When gaseous CF3CH(O)CF3 is calculated with ωB97M-V//ωB97X-D3(BJ) (remark: not checked against measurements), the adiabatic ionisation energy to the rearranged cation is 8.10 eV.